Simulation summary

With DFT (r2SCAN), we obtain for cubic Zr6Au16Al7 (space group Fm-3m) a shear modulus of 59.4 GPa, a Young's modulus of 156 GPa, a Poisson ratio of 0.32, a density of 12.6 g/cm³, a hydrostatic bulk modulus of 143 GPa and a universal anisotropy index of 0.01.